Calculated properties

Calculations on the ligand transfer F* + CCl4 → Cl* + CFCl3, which hands Cl to a top Al atom (originally bonded to 2 O and 2 F) on fluorinated α-Al2O3(0001) with 10.2×10¹⁴ F/cm² (1.37 nm² supercell) with transition-state theory on HSE06-D3(BJ)//r2SCAN+rVV10 (remark: r2SCAN+rVV10 missed its lab check on barriers; the starting site has a lower form) yield a log10 of the rate of crossing the barrier in s⁻¹ (from the gas at 1 Torr, per free site, 150 °C) of -0.3, a log10 of the rate of crossing the barrier in s⁻¹ (from the gas at 1 Torr, per free site, 250 °C) of 0.1, a log10 of the rate of crossing the barrier in s⁻¹ (from the gas at 1 Torr, per free site, 350 °C) of 0.4, a log10 of the rate constant of crossing the barrier in s⁻¹ (from the adsorbed state, 150 °C) of 6.5, a log10 of the rate constant of crossing the barrier in s⁻¹ (from the adsorbed state, 250 °C) of 7.5 and a log10 of the rate constant of crossing the barrier in s⁻¹ (from the adsorbed state, 350 °C) of 8.3.

With transition-state theory on HSE06-D3(BJ)//r2SCAN+rVV10 with a CCSD(T) cluster correction, we obtain for the etch step (*Ge)2(*GeH)Ge(OH) + HF(g) → (*Ge)2(*GeH)GeF + H2O(g) (HF replacing OH) on (100) face of germanium in the 2×1 reconstruction, with each dimer passivated by one OH and one H and OH confined to one side of the row (the Ge atom with initial neighbours O 1.80 Å, Ge 2.44 Å, Ge 2.45 Å, Ge 2.52 Å, cleaving its 1.80 Å bond, 1.28 nm² slab cell) (remark: r2SCAN+rVV10 missed its lab check on barriers) a log10 of the rate of crossing the barrier in s⁻¹ (from the gas at 1 Torr, per free site, 250 °C) of 0.6, a log10 of the rate of crossing the barrier in s⁻¹ (from the gas at 1 Torr, per free site, 600 °C) of 1.1, a log10 of the rate constant of crossing the barrier in s⁻¹ (from the adsorbed state, 25 °C) of -0.8, a log10 of the rate constant of crossing the barrier in s⁻¹ (from the adsorbed state, 250 °C) of 4.7 and a log10 of the rate constant of crossing the barrier in s⁻¹ (from the adsorbed state, 600 °C) of 7.6.

With transition-state theory on RPBE//r2SCAN+rVV10, we obtain for the reaction Al(CH3)3(g) + NH2* → NH(Al(CH3)2)* + CH4(g) (exchange with a surface group; the two bonds swap partners) at a surface In atom on otherwise clean InN(10-10) (a neighbouring N bears H, 1.61 nm² cell) (remark: not checked against measurements; the surface rearranged as it relaxed) a log10 of the rate of crossing the barrier in s⁻¹ (from the gas at 1 Torr, per free site, 700 °C) of -1.6, a log10 of the rate constant of crossing the barrier in s⁻¹ (from the adsorbed state, 400 °C) of 3.2, a log10 of the rate constant of crossing the barrier in s⁻¹ (from the adsorbed state, 550 °C) of 5.0 and a log10 of the rate constant of crossing the barrier in s⁻¹ (from the adsorbed state, 700 °C) of 6.3.

Calculations on the etch step (*NH)Si(CH3)3 + HF(g) → *NH2 + SiF(CH3)3(g) (HF breaking the last Si-N back bond) on α-cristobalite SiO2(101) slab terminated by 4.9 single Si–OH groups per nm² of surface (cell area 1.63 nm²) with transition-state theory on HSE06-D3(BJ)//r2SCAN+rVV10 with a ωB97M-V cluster correction (remark: r2SCAN+rVV10 missed its lab check on barriers; a higher saddle may lie on the way; the saddle covers only a later part of the step) yield a log10 of the rate of crossing the barrier in s⁻¹ (from the gas at 1 Torr, per free site, 250 °C) of 2.5, a log10 of the rate of crossing the barrier in s⁻¹ (from the gas at 1 Torr, per free site, 600 °C) of 2.1, a log10 of the rate constant of crossing the barrier in s⁻¹ (from the adsorbed state, 25 °C) of 3.4, a log10 of the rate constant of crossing the barrier in s⁻¹ (from the adsorbed state, 250 °C) of 7.3 and a log10 of the rate constant of crossing the barrier in s⁻¹ (from the adsorbed state, 600 °C) of 9.5.

With transition-state theory on RPBE//r2SCAN+rVV10, we obtain for the reaction NH2* + H2S → SH* + NH3 (surface group's replacement) on amorphous Si3N4 with 4.3 NH2 and 4.3 NH per nm² (cell area 1.16 nm²) (remark: not checked against measurements; a higher saddle may lie on the way; its edge-sharing tetrahedra may be unusually reactive; one patch of a glass that a learned potential made) a log10 of the rate of crossing the barrier in s⁻¹ (from the gas at 1 Torr, per free site, 100 °C) of -13.8, a log10 of the rate of crossing the barrier in s⁻¹ (from the gas at 1 Torr, per free site, 200 °C) of -10.5, a log10 of the rate of crossing the barrier in s⁻¹ (from the gas at 1 Torr, per free site, 300 °C) of -8.4 and a log10 of the rate of crossing the barrier in s⁻¹ (from the gas at 1 Torr, per free site, 400 °C) of -6.9.

With transition-state theory on HSE06-D3(BJ)//r2SCAN+rVV10, we obtain for the ligand transfer F* + PCl3 → Cl* + PFCl2, which hands Cl to a top Ga atom (originally bonded to 3 F and 2 O) on fluorinated (010)-oriented beta-phase Ga2O3, fluorine areal density 11.6×10¹⁴ cm⁻² (1.37 nm² supercell) (remark: r2SCAN+rVV10 missed its lab check on barriers; the surface is metastable, as it has a lower form) a log10 of the rate of crossing the barrier in s⁻¹ (from the gas at 1 Torr, per free site, 150 °C) of 2.4, a log10 of the rate of crossing the barrier in s⁻¹ (from the gas at 1 Torr, per free site, 250 °C) of 2.1, a log10 of the rate of crossing the barrier in s⁻¹ (from the gas at 1 Torr, per free site, 350 °C) of 1.9, a log10 of the rate constant of crossing the barrier in s⁻¹ (from the adsorbed state, 150 °C) of 5.1, a log10 of the rate constant of crossing the barrier in s⁻¹ (from the adsorbed state, 250 °C) of 6.5 and a log10 of the rate constant of crossing the barrier in s⁻¹ (from the adsorbed state, 350 °C) of 7.5.

With transition-state theory on HSE06-D3(BJ)//r2SCAN+rVV10, we obtain for the etch step F2(g) → F (on a further Ge) + F (on a further Si), with the surface's Ge-Si parted (the first reaction of F2 near the Si-Ge back bond of (*Ge)SiF3; once the site has reacted with 2 F2) on Si0.5Ge0.5(100)-(2×1), with one F on each dimer atom (near the site: one Ge atom starts bonded to Si at 2.36, Ge at 2.43, Ge at 2.44, Ge at 2.45 Å, 1.22 nm² cell) (remark: r2SCAN+rVV10 missed its lab check on barriers; another bond may react more easily; one random arrangement of the alloy; the saddle may be that of another motion) a log10 of the rate of crossing the barrier in s⁻¹ (from the gas at 1 Torr, per free site, 25 °C) of 1.5, a log10 of the rate of crossing the barrier in s⁻¹ (from the gas at 1 Torr, per free site, 250 °C) of 2.3 and a log10 of the rate of crossing the barrier in s⁻¹ (from the gas at 1 Torr, per free site, 600 °C) of 2.9.

Calculations on the reaction N-GaCl2* + NH3 → N-GaCl(NH2)* + HCl (co-reactant's ligand exchange; following N-H* + GaCl3 → N-GaCl2* + HCl; the grafted Ga is bonded to one N and one NH2 of the surface) on GaN (10-10) facet with one Ga–NH2 bond per top Ga and one N–H bond per top N (cell area 0.99 nm²) with transition-state theory on rev-vdW-DF2//r2SCAN+rVV10 (remark: r2SCAN+rVV10 missed its lab check on barriers; a higher saddle may lie on the way; the products lie above the transition state) yield a log10 of the rate of crossing the barrier in s⁻¹ (from the gas at 1 Torr, per free site, 100 °C) of -3.5, a log10 of the rate of crossing the barrier in s⁻¹ (from the gas at 1 Torr, per free site, 200 °C) of -2.4, a log10 of the rate of crossing the barrier in s⁻¹ (from the gas at 1 Torr, per free site, 300 °C) of -1.7, a log10 of the rate of crossing the barrier in s⁻¹ (from the gas at 1 Torr, per free site, 400 °C) of -1.1, a log10 of the rate constant of crossing the barrier in s⁻¹ (from the adsorbed state, 100 °C) of 1.4 and a log10 of the rate constant of crossing the barrier in s⁻¹ (from the adsorbed state, 200 °C) of 3.5.

Calculations on the etch step (*Si)3Si• + C2F6(g) → (*Si)3SiF + CF3(CF2)(g) (the dangling bond taking F from C2F6) on Si(111), with one H on each top Si atom (1.15 nm² cell) with transition-state theory on r2SCAN+rVV10 (remark: this method missed its lab check on barriers; semilocal DFT tends to lower or remove radicals' barriers) yield a log10 of the rate of crossing the barrier in s⁻¹ (from the gas at 1 Torr, per free site, 25 °C) of -13.0, a log10 of the rate of crossing the barrier in s⁻¹ (from the gas at 1 Torr, per free site, 250 °C) of -6.4, a log10 of the rate of crossing the barrier in s⁻¹ (from the gas at 1 Torr, per free site, 600 °C) of -2.7, a log10 of the rate constant of crossing the barrier in s⁻¹ (from the adsorbed state, 25 °C) of -4.2 and a log10 of the rate constant of crossing the barrier in s⁻¹ (from the adsorbed state, 250 °C) of 3.2.

With transition-state theory on rev-vdW-DF2//r2SCAN+rVV10, we obtain for the ligand transfer F* + B(CH3)3 → CH3* + BF(CH3)2, which hands CH3 to a top Zr atom (originally bonded to 5 F and 3 O) on fluorinated monoclinic ZrO2(-111), with 18.0 F per nm² (1.33 nm² cell) (remark: r2SCAN+rVV10 missed its lab check on barriers; the starting site has a lower form; the surface is metastable, as it has a lower form) a log10 of the rate of crossing the barrier in s⁻¹ (from the gas at 1 Torr, per free site, 150 °C) of -13.2, a log10 of the rate of crossing the barrier in s⁻¹ (from the gas at 1 Torr, per free site, 250 °C) of -10.8, a log10 of the rate of crossing the barrier in s⁻¹ (from the gas at 1 Torr, per free site, 350 °C) of -9.2, a log10 of the rate constant of crossing the barrier in s⁻¹ (from the adsorbed state, 150 °C) of -5.2, a log10 of the rate constant of crossing the barrier in s⁻¹ (from the adsorbed state, 250 °C) of -2.3 and a log10 of the rate constant of crossing the barrier in s⁻¹ (from the adsorbed state, 350 °C) of -0.3.

With transition-state theory on RPBE//r2SCAN+rVV10, we obtain for the reaction PH3(g) → PH2* + H* (dissociative adsorption; PH2 goes to the Al atom and H to the N atom) at two bonded surface atoms (bare Al and bare N) on clean AlN(11-20) (1.07 nm² cell) (remark: r2SCAN+rVV10 missed its lab check on barriers) a log10 of the rate of crossing the barrier in s⁻¹ (from the gas at 1 Torr, per free site, 1100 °C) of 0.7, a log10 of the rate of crossing the barrier in s⁻¹ (from the gas at 1 Torr, per free site, 1350 °C) of 1.1, a log10 of the rate of crossing the barrier in s⁻¹ (from the gas at 1 Torr, per free site, 1600 °C) of 1.5 and a log10 of the rate constant of crossing the barrier in s⁻¹ (from the adsorbed state, 1100 °C) of 9.3.

With transition-state theory on RPBE//r2SCAN+rVV10, we obtain for the etch step SOCl2(g) → Cl (on 1 Ge) + SOCl (on 1 Ge and 1 O) (SOCl2 breaking its S-Cl bond) on bare rutile GeO2(110) (1.07 nm² cell) (remark: not checked against measurements; sensitive to the slab's thickness) a log10 of the rate of crossing the barrier in s⁻¹ (from the gas at 1 Torr, per free site, 600 °C) of -3.9.

Calculations on the ligand transfer F* + TiCl4 → Cl* + TiFCl3, which hands Cl to a top Hf atom (originally bonded to 6 F; already with 2 Cl in place of as many F) on HfF4(100) (1.52 nm² supercell) with transition-state theory on rev-vdW-DF2//r2SCAN+rVV10 (remark: r2SCAN+rVV10 missed its lab check on barriers; a higher saddle may lie on the way; other bonds change too; the barrier may be largely the molecule's release from another site; the products lie above the transition state; the saddle may be that of another motion) yield a log10 of the rate of crossing the barrier in s⁻¹ (from the gas at 1 Torr, per free site, 150 °C) of -2.2, a log10 of the rate of crossing the barrier in s⁻¹ (from the gas at 1 Torr, per free site, 250 °C) of -1.8, a log10 of the rate of crossing the barrier in s⁻¹ (from the gas at 1 Torr, per free site, 350 °C) of -1.6, a log10 of the rate constant of crossing the barrier in s⁻¹ (from the adsorbed state, 150 °C) of 5.4, a log10 of the rate constant of crossing the barrier in s⁻¹ (from the adsorbed state, 250 °C) of 6.8 and a log10 of the rate constant of crossing the barrier in s⁻¹ (from the adsorbed state, 350 °C) of 7.7.

With transition-state theory on rev-vdW-DF2//r2SCAN+rVV10, we obtain for the reaction WF6 → WF5* + F* (dissociative adsorption) on bare Ir(111) surface (1.02 nm² supercell) (remark: r2SCAN+rVV10 missed its lab check on barriers; the saddle may be that of another motion) a log10 of the rate of crossing the barrier in s⁻¹ (from the gas at 1 Torr, per free site, 100 °C) of -7.2, a log10 of the rate of crossing the barrier in s⁻¹ (from the gas at 1 Torr, per free site, 200 °C) of -5.4, a log10 of the rate of crossing the barrier in s⁻¹ (from the gas at 1 Torr, per free site, 300 °C) of -4.2, a log10 of the rate of crossing the barrier in s⁻¹ (from the gas at 1 Torr, per free site, 400 °C) of -3.4, a log10 of the rate constant of crossing the barrier in s⁻¹ (from the adsorbed state, 100 °C) of 0.7 and a log10 of the rate constant of crossing the barrier in s⁻¹ (from the adsorbed state, 200 °C) of 3.0.

Calculations on the ligand transfer F* + HBr → Br* + HF, which hands Br to a top Al atom (originally bonded to 6 F) on alpha-AlF3 (01-12), 6-fold coordinated site (1.92 nm² supercell) with transition-state theory on HSE06-D3(BJ)//r2SCAN+rVV10 (remark: r2SCAN+rVV10 missed its lab check on barriers; a higher saddle may lie on the way; a lower path may exist) yield a log10 of the rate of crossing the barrier in s⁻¹ (from the gas at 1 Torr, per free site, 150 °C) of -2.3, a log10 of the rate of crossing the barrier in s⁻¹ (from the gas at 1 Torr, per free site, 250 °C) of -1.5, a log10 of the rate of crossing the barrier in s⁻¹ (from the gas at 1 Torr, per free site, 350 °C) of -0.9, a log10 of the rate constant of crossing the barrier in s⁻¹ (from the adsorbed state, 150 °C) of -1.9, a log10 of the rate constant of crossing the barrier in s⁻¹ (from the adsorbed state, 250 °C) of 1.0 and a log10 of the rate constant of crossing the barrier in s⁻¹ (from the adsorbed state, 350 °C) of 3.0.

With transition-state theory on RPBE//r2SCAN+rVV10, we obtain for the etch step HF(g) → F (on 1 In) + H (on 1 O) (HF splitting its H-F bond, starting over In and O) on fluorine-terminated bixbyite-type In2O3(111) with a F surface density of 10.1 nm⁻² (1.78 nm² supercell) (remark: not checked against measurements; a higher saddle may lie on the way; the surface has many forms, and lower ones may exist) a log10 of the rate of crossing the barrier in s⁻¹ (from the gas at 1 Torr, per free site, 600 °C) of 2.0, a log10 of the rate constant of crossing the barrier in s⁻¹ (from the adsorbed state, 25 °C) of 1.9, a log10 of the rate constant of crossing the barrier in s⁻¹ (from the adsorbed state, 250 °C) of 6.7 and a log10 of the rate constant of crossing the barrier in s⁻¹ (from the adsorbed state, 600 °C) of 9.2.

Calculations on the ligand transfer F* + SiCl3(CH3) → Cl* + SiFCl2(CH3), which hands Cl to a top Mg atom (originally bonded to 5 F) on MgF2(110) (1.58 nm² supercell) with transition-state theory on HSE06-D3(BJ)//r2SCAN+rVV10 (remark: r2SCAN+rVV10 missed its lab check on barriers) yield a log10 of the rate of crossing the barrier in s⁻¹ (from the gas at 1 Torr, per free site, 150 °C) of 1.5, a log10 of the rate of crossing the barrier in s⁻¹ (from the gas at 1 Torr, per free site, 250 °C) of 1.3, a log10 of the rate of crossing the barrier in s⁻¹ (from the gas at 1 Torr, per free site, 350 °C) of 1.2, a log10 of the rate constant of crossing the barrier in s⁻¹ (from the adsorbed state, 150 °C) of 1.9, a log10 of the rate constant of crossing the barrier in s⁻¹ (from the adsorbed state, 250 °C) of 3.8 and a log10 of the rate constant of crossing the barrier in s⁻¹ (from the adsorbed state, 350 °C) of 5.1.

Calculations on the reaction SiH4 → SiH3* + H* (dissociative adsorption) on bare Al(111) (1.10 nm² cell) with transition-state theory on RPBE//r2SCAN+rVV10 (remark: r2SCAN+rVV10 missed its lab check on barriers; a barrierless path may exist; a higher saddle may lie on the way) yield a log10 of the rate of crossing the barrier in s⁻¹ (from the gas at 1 Torr, per free site, 100 °C) of -9.6, a log10 of the rate of crossing the barrier in s⁻¹ (from the gas at 1 Torr, per free site, 200 °C) of -6.9, a log10 of the rate of crossing the barrier in s⁻¹ (from the gas at 1 Torr, per free site, 300 °C) of -5.1 and a log10 of the rate of crossing the barrier in s⁻¹ (from the gas at 1 Torr, per free site, 400 °C) of -3.8.

Calculations on the reaction Zn(CH3)2(g) → ZnCH3* + CH3* (dissociative adsorption; ZnCH3 goes to the P atom and CH3 to the In atom) at two bonded surface atoms (bare In and bare P) on bare A face of InP(111) reconstructed with 2×2 periodicity (1.80 nm² supercell) with transition-state theory on r2SCAN+rVV10 (remark: this method missed its lab check on barriers) yield a log10 of the rate of crossing the barrier in s⁻¹ (from the gas at 1 Torr, per free site, 550 °C) of 4.2, a log10 of the rate of crossing the barrier in s⁻¹ (from the gas at 1 Torr, per free site, 700 °C) of 3.8, a log10 of the rate constant of crossing the barrier in s⁻¹ (from the adsorbed state, 400 °C) of 11.8, a log10 of the rate constant of crossing the barrier in s⁻¹ (from the adsorbed state, 550 °C) of 11.9 and a log10 of the rate constant of crossing the barrier in s⁻¹ (from the adsorbed state, 700 °C) of 11.9.

With transition-state theory on RPBE//r2SCAN+rVV10, we obtain for the etch step CH3F(g) → CH3 (on 3 Nb) + F (on 3 Nb) (CH3F breaking its C-F bond) on bare Nb(110) surface (1.23 nm² supercell) (remark: not checked against measurements) a log10 of the rate of crossing the barrier in s⁻¹ (from the gas at 1 Torr, per free site, 25 °C) of -7.2, a log10 of the rate of crossing the barrier in s⁻¹ (from the gas at 1 Torr, per free site, 250 °C) of -2.6 and a log10 of the rate of crossing the barrier in s⁻¹ (from the gas at 1 Torr, per free site, 600 °C) of 0.1.

Calculations on the reaction Al(CH3)3(g) → Al(CH3)2* + CH3* (dissociative adsorption) at the two atoms of one dimer (bare As and bare As) on clean AlAs(001)-c(4×4)β surface (middle dimer of its block, 1.28 nm² cell) with transition-state theory on rev-vdW-DF2//r2SCAN+rVV10 (remark: r2SCAN+rVV10 missed its lab check on barriers) yield a log10 of the rate of crossing the barrier in s⁻¹ (from the gas at 1 Torr, per free site, 400 °C) of -6.0, a log10 of the rate of crossing the barrier in s⁻¹ (from the gas at 1 Torr, per free site, 550 °C) of -4.7, a log10 of the rate of crossing the barrier in s⁻¹ (from the gas at 1 Torr, per free site, 700 °C) of -3.8, a log10 of the rate constant of crossing the barrier in s⁻¹ (from the adsorbed state, 400 °C) of 1.3, a log10 of the rate constant of crossing the barrier in s⁻¹ (from the adsorbed state, 550 °C) of 3.2 and a log10 of the rate constant of crossing the barrier in s⁻¹ (from the adsorbed state, 700 °C) of 4.5.